Simulation summary

monoclinic Na<sub>2</sub>TlAs (space group P2<sub>1</sub>/m) by PET-OMat-S (machine-learned potential) → formation energy from the elements -0.3 eV/atom
tetragonal Ta<sub>4</sub>Mo<sub>5</sub> (space group I4/mmm) by HSE06 hybrid DFT (remark: doubtful: it includes the strain energy of another functional's geometry) → formation energy from the elements -0.1 eV/atom
tetragonal Cr<sub>2</sub>TaNbF<sub>12</sub> (space group I4/mmm) by r2SCAN meta-GGA → formation energy from the elements -3.0 eV/atom
orthorhombic Y<sub>3</sub>Ir (space group Pnma) by r²SCAN+SOC (remark: doubtful: it includes the strain energy of another functional's geometry) → formation energy from the elements -0.6 eV/atom
IrSnS4 (space group C2/m), sheet, 1 layer by DFT-LDA (remark: doubtful: it includes the strain energy of another functional's geometry) → formation energy from the elements -0.4 eV/atom
hexagonal Zr<sub>3</sub>RhPd<sub>2</sub>Al<sub>3</sub> (space group P-62m) by r2SCAN meta-GGA → formation energy from the elements -0.8 eV/atom
monoclinic InAl<sub>3</sub>P<sub>2</sub>Sb<sub>2</sub> (space group C2) by HSE06 hybrid DFT (remark: doubtful: it includes the strain energy of another functional's geometry) → formation energy from the elements -0.4 eV/atom
tetragonal BeZnGe<sub>2</sub>As<sub>4</sub> (space group I-4) by WC → formation energy from the elements -0.1 eV/atom
rhombohedral MgPdF<sub>6</sub> (space group R-3) by r²SCAN+D3(BJ)-ATM → formation energy from the elements -2.4 eV/atom
trigonal SrSiV<sub>2</sub>O<sub>8</sub> (space group P-3) by HSE06 hybrid DFT (remark: doubtful: it includes the strain energy of another functional's geometry) → formation energy from the elements -2.7 eV/atom
trigonal Rh<sub>2</sub>In<sub>3</sub> (space group P-3m1) by GGA-PBEsol → formation energy from the elements -0.4 eV/atom
tetragonal Ta<sub>5</sub>Ru<sub>3</sub> (space group P4/mmm) by r²SCAN+SOC (remark: doubtful: it includes the strain energy of another functional's geometry) → formation energy from the elements -0.3 eV/atom
tetragonal TiNiCu<sub>2</sub> (space group P4/nmm) by HSE06 hybrid DFT (remark: doubtful: it includes the strain energy of another functional's geometry) → formation energy from the elements -0.2 eV/atom
monoclinic Sr<sub>4</sub>MgZnSb<sub>3</sub>As (space group Cm) by HSE06 hybrid DFT → formation energy from the elements -1.0 eV/atom
tetragonal TiRu<sub>2</sub>NiAlSi (space group I4mm) by PET-OMat-S (machine-learned potential) → formation energy from the elements -0.6 eV/atom
monoclinic Co<sub>2</sub>AgCu<sub>2</sub>Al<sub>5</sub> (space group Cm) by r2SCAN meta-GGA → formation energy from the elements -0.2 eV/atom
CoPd2Ni4 (space group R3m) by r2SCAN meta-GGA → formation energy from the elements 0.1 eV/atom
trigonal YZnFeO<sub>6</sub> (space group P312) by r2SCAN meta-GGA → formation energy from the elements -1.7 eV/atom
monoclinic In<sub>2</sub>HfSiO<sub>7</sub> (space group Cm) by rSCAN (remark: doubtful: it includes the strain energy of another functional's geometry) → formation energy from the elements -2.7 eV/atom
hexagonal Sr<sub>2</sub>PdGa<sub>3</sub> (space group P-6m2) by r2SCAN meta-GGA → formation energy from the elements -0.6 eV/atom
Ca2Ni2Ga3 (space group C2/m) by MACE-MPA-0 (machine-learned potential) → formation energy from the elements -0.5 eV/atom
Ag2Cu3Al5 (space group Cm) by DFT-LDA (remark: doubtful: it includes the strain energy of another functional's geometry) → formation energy from the elements -0.2 eV/atom
tetragonal TaNb<sub>2</sub>Si<sub>2</sub> (space group P4/mbm) by HSE06 hybrid DFT (remark: doubtful: it includes the strain energy of another functional's geometry) → formation energy from the elements -0.8 eV/atom
orthorhombic MgCo<sub>2</sub>O<sub>3</sub> (space group Immm) by GGA-PBEsol (remark: not the ground state) → formation energy from the elements -1.3 eV/atom
Ba2AlSnAs (space group P21/m) by SCAN (remark: doubtful: it includes the strain energy of another functional's geometry) → formation energy from the elements -0.9 eV/atom
TaNbW4Mo10 (space group P4/mmm) by PET-OMAD-S (machine-learned potential) → formation energy from the elements -0.1 eV/atom
tetragonal V<sub>2</sub>Al<sub>3</sub> (space group P4/m) by HSE06 hybrid DFT (remark: doubtful: it includes the strain energy of another functional's geometry) → formation energy from the elements -0.3 eV/atom
orthorhombic Zr<sub>2</sub>TaGe<sub>6</sub> (space group C222) by r²SCAN+rVV10 → formation energy from the elements -0.5 eV/atom
cubic Co<sub>21</sub>B<sub>6</sub>Sn<sub>2</sub> (space group Fm-3m) by PET-OMat-S (machine-learned potential) → formation energy from the elements -0.2 eV/atom
hexagonal TaReSi (space group P-62m) by MS1 (remark: doubtful: it includes the strain energy of another functional's geometry) → formation energy from the elements -0.4 eV/atom
hexagonal Y<sub>3</sub>Ni<sub>2</sub>AuIn<sub>3</sub> (space group P-62m) by HSE06 hybrid DFT (remark: doubtful: it includes the strain energy of another functional's geometry) → formation energy from the elements -0.6 eV/atom
orthorhombic Zr<sub>2</sub>TiRh<sub>3</sub> (space group Immm) by PET-OMat-S (machine-learned potential) → formation energy from the elements -0.8 eV/atom